First-principles data

Compound; Space group; System; Functional; Remark; Result; experiment
TaNi2Sn; Fm-3m; -; PET-OMat-S (machine-learned potential); -; frequency of the lowest Γ-point optical mode (negative values denote imaginary frequencies) 122.0 cm⁻¹; -
CsRb2KF4; No. 44; -; HSE06; -; frequency of the lowest Γ-point optical mode (negative values denote imaginary frequencies) -48.26 cm⁻¹; -
Cu3SbS4; No. 215; lattice fixed to that of Cu3AsS4; PBEsol; -; frequency of the lowest Γ-point optical mode (negative values denote imaginary frequencies) 59.66 cm⁻¹; -
KTiO3; C2/m; -; PBEsol; -; "frequency of the lowest Γ-point optical mode (negative values denote imaginary frequencies) 29.14 cm⁻¹; mean electronic dielectric constant ε∞ 5.201; isotropically averaged refractive index n(λ → ∞) 2.281"; -
Al6P3SbAs2; No. 8; lattice fixed to that of Ga6P3SbAs2; PBEsol; -; frequency of the lowest Γ-point optical mode (negative values denote imaginary frequencies) 52.61 cm⁻¹; -
RbHS (rubidium hydrogen sulfide); No. 63; under biaxial strain of -2% in the (001) plane; r2SCAN; -; "frequency of the lowest Γ-point optical mode (negative values denote imaginary frequencies) 49.90 cm⁻¹; mean electronic dielectric constant ε∞ 2.747; isotropically averaged refractive index n(λ → ∞) 1.657"; -
In3Al2N4As; R3m; -3% biaxial strain in the (10-10) plane, other dimensions held; PBEsol; -; frequency of the lowest Γ-point optical mode (negative values denote imaginary frequencies) 33.95 cm⁻¹; -
NbW4Mo; C2/m; at 4 GPa; PET-OMAD-S (machine-learned potential); -; frequency of the lowest Γ-point optical mode (negative values denote imaginary frequencies) 147.1 cm⁻¹; -
Pb4CaTe5; No. 139; -; r2SCAN; -; frequency of the lowest Γ-point optical mode (negative values denote imaginary frequencies) 21.10 cm⁻¹; -
MgPt5; No. 65; -0.75% [100] uniaxial strain; PET-OMAD-S (machine-learned potential); -; frequency of the lowest Γ-point optical mode (negative values denote imaginary frequencies) 93.81 cm⁻¹; -
MgCd2O3; No. 164; under biaxial strain of -1.5% in the (0001) plane; PBEsol; -; "frequency of the lowest Γ-point optical mode (negative values denote imaginary frequencies) 95.79 cm⁻¹; lattice thermal conductivity at room temperature, averaged over x, y and z 6.481 W/m·K; lattice thermal conductivity perpendicular to the c axis at room temperature 6.830 W/m·K; c-axis phonon thermal conductivity κph at room temperature 5.784 W/m·K; Tr(κL)/3 at room temperature with zero isotopic mass variance 6.596 W/m·K"; -
Pb4MgSe2Te3; R3m; -; GFN1-xTB (tight binding); -; frequency of the lowest Γ-point optical mode (negative values denote imaginary frequencies) 41.18 cm⁻¹; -
strontiofluorite (strontium fluoride); -; sheared by +4.5% between the [001] and [110] axes; r2SCAN; -; "frequency of the lowest Γ-point optical mode (negative values denote imaginary frequencies) 210.3 cm⁻¹; lattice thermal conductivity at room temperature, averaged over x, y and z 9.602 W/m·K; Tr(κL)/3 at room temperature with zero isotopic mass variance 9.619 W/m·K"; unstrained SrF2 (Fm-3m): thermal conductivity = 8.5 W/(m K) (single crystal)
L12 FeCu3; -; -; HSE12; not the ground state; frequency of the lowest Γ-point optical mode (negative values denote imaginary frequencies) 158.0 cm⁻¹; -
CaZn2In; No. 123; -; PBEsol; -; frequency of the lowest Γ-point optical mode (negative values denote imaginary frequencies) 49.84 cm⁻¹; -
YInCO; No. 166; -; HSE06; -; frequency of the lowest Γ-point optical mode (negative values denote imaginary frequencies) 70.21 cm⁻¹; -
hexagonal mercury(II) oxide; -; under biaxial strain of +3% in the (11-20) plane; HSE06+D3(BJ); -; frequency of the lowest Γ-point optical mode (negative values denote imaginary frequencies) 34.24 cm⁻¹; -
LaNi3Cu2; Cmmm; -; PBEsol; -; "frequency of the lowest Γ-point optical mode (negative values denote imaginary frequencies) 87.58 cm⁻¹; dimensionless electron–phonon coupling λel-ph 0.219; 300 K electron mean free path 8.406 nm"; -
B19 TiAu; Pmma; +1.5% biaxial strain in the (001) plane, other dimensions held; PET-OMat-S (machine-learned potential); -; frequency of the lowest Γ-point optical mode (negative values denote imaginary frequencies) 64.84 cm⁻¹; -
RaSrBiAsO6; R3; -; PBEsol; -; frequency of the lowest Γ-point optical mode (negative values denote imaginary frequencies) 48.17 cm⁻¹; -
hexagonal diamond silicon; -; under biaxial strain of +1.5% in the (10-10) plane; r2SCAN; -; "frequency of the lowest Γ-point optical mode (negative values denote imaginary frequencies) 114.8 cm⁻¹; lattice thermal conductivity at room temperature, averaged over x, y and z 119.5 W/m·K; lattice thermal conductivity perpendicular to the c axis at room temperature 124.6 W/m·K; c-axis phonon thermal conductivity κph at room temperature 109.3 W/m·K; Tr(κL)/3 at room temperature with zero isotopic mass variance 128.0 W/m·K"; "unstrained Si (Fd-3m): thermal conductivity = 150 W/(m K) (bulk); unstrained Si (fcc, Fd-3m): thermal conductivity = 148 W/(m K) (298 K)"
CsIn4Cl5; No. 87; -; PBEsol; -; "frequency of the lowest Γ-point optical mode (negative values denote imaginary frequencies) -43.70 cm⁻¹; mean electronic dielectric constant ε∞ 4.701; isotropically averaged refractive index n(λ → ∞) 2.168"; -
Ta4W5; No. 164; -; PBEsol; -; "frequency of the lowest Γ-point optical mode (negative values denote imaginary frequencies) 105.0 cm⁻¹; phonon-limited basal-plane resistivity at room temperature 4.767 uOhm cm; ρph(300 K) along c 5.884 uOhm cm; dimensionless electron–phonon coupling λel-ph 0.237; 300 K electron mean free path 16.84 nm"; -
NiAs-type titanium(II) sulfide; -; under biaxial strain of -2.4% in the (10-10) plane; vdW-DF3-opt1; -; frequency of the lowest Γ-point optical mode (negative values denote imaginary frequencies) 258.9 cm⁻¹; -
Zr2Co2Ag; Immm; +1.5% biaxial strain in the (001) plane; EAM (force field); doubtful: it relaxed to a cell whose proportions differ from the given one's by over 8%; frequency of the lowest Γ-point optical mode (negative values denote imaginary frequencies) -29.06 cm⁻¹; -
RbPN2; No. 227; -; HSE06; -; frequency of the lowest Γ-point optical mode (negative values denote imaginary frequencies) -56.30 cm⁻¹; -
TiPd7; Fm-3m; +3% biaxial strain in the (001) plane; PBEsol; -; frequency of the lowest Γ-point optical mode (negative values denote imaginary frequencies) 12.21 cm⁻¹; -
Nb3Ru4Cu; No. 139; under biaxial strain of -1.2% in the (001) plane; SevenNet-l3i5 (machine-learned potential); -; frequency of the lowest Γ-point optical mode (negative values denote imaginary frequencies) 31.22 cm⁻¹; -
AlB5P5As; No. 6; -; r2SCAN; -; frequency of the lowest Γ-point optical mode (negative values denote imaginary frequencies) 68.95 cm⁻¹; -
Rb3BiSe4; No. 217; -; BEEF-vdW; -; frequency of the lowest Γ-point optical mode (negative values denote imaginary frequencies) 39.04 cm⁻¹; -
Gd2S3-type yttria; -; -; PBEsol; -; "frequency of the lowest Γ-point optical mode (negative values denote imaginary frequencies) 73.20 cm⁻¹; mean electronic dielectric constant ε∞ 4.844; isotropically averaged refractive index n(λ → ∞) 2.201"; Y2O3 (Ia-3): electronic permittivity = 3.64, refractive index = 1.86 (at 4000 nm)
LaAgO3; No. 40; -; r2SCAN; -; frequency of the lowest Γ-point optical mode (negative values denote imaginary frequencies) 100.6 cm⁻¹; -